Simulation summary

With DFT-PBEsol, we obtain for a slab cut parallel to the (100) plane of Ni2MnGa (about 8 Å thick ({110} on the underlying tetragonal axes), with Sc for the outermost Mn) a mean distance to the nearest neighbour of 2.447 Å, a height between the outermost atoms of 6.363 Å and a distance from a replaced site to the nearest atom of the rest of the film of 2.656 Å.